Simulation summary

LAK on r2SCAN geometries run on low-density a-InGaZnO4 model with ρ = 5.53 g·cm⁻³, O atom (bonded to 1 In, 1 Ga and 1 Zn; to 1 In, 1 Ga and 2 Zn without the defect; 2.74 Å from the defect) at an O vacancy holding one H (charge +1; as H on metal; the missing O was bonded to 2 In and 1 Ga; nearest metals In at 2.0 Å, In at 2.2 Å, Ga at 2.9 Å, Ga at 3.1 Å and Zn at 3.2 Å) (remark: such values missed their lab check; a learned potential made the glass) finished: oxygen-17 quadrupolar coupling C_Q = 3.68 MHz